Calculated properties

## LiBiF4 in I41/a
r2SCAN+rVV10 results
ρ: 6.31 g/cm^3
signed distance to the hull of all other phases (positive above): 11 meV atom⁻¹
cohesive energy Ec: 4.12 eV/atom

## ordered Cs0.5Li0.5F in C2/c
r2SCAN results
ρ: 4.17 g/cm^3
signed distance to the hull of all other phases (positive above): -5 meV atom⁻¹
cohesive energy Ec: 4.02 eV/atom